First-principles data

| crystal | system | functional | remark | stable charge across the gap of GaN [e] |
|---|---|---|---|---|
| •N≡Ga3 dangling bond with the N replaced by Se, near the interface of HfO2 on GaN(0001) | N-face GaN(000-1)/HfO2, interface no. 2, 1.2 Å on the GaN side | DFT-r2SCAN | one site in one model; shallow levels aren't counted | 0.00 |
| H_i near the SiO2/GaN(1-100) interface | site in a-SiO2 at 2.1 Å from interface no. 1, bound to 1 O in the +1 state and to 1 Ga in the -1 state | DFT-HSE06 | one site in one model; shallow levels aren't counted | 1 |